DFT results

ZrNbGe (space group I4/mmm, No. 139) / HSE06 / near-Fermi-level density of states (DOS, window half-width ≈ 0.4 eV) 0.419 states/eV per atom / highest Gamma-point phonon wavenumber of the calculated cell 293.7 cm^-1
Ba1 N2 Ti1 (space group P4/nmm), lattice parameters set to BaHfN2 values / SCAN / calculated bandgap 1.12 eV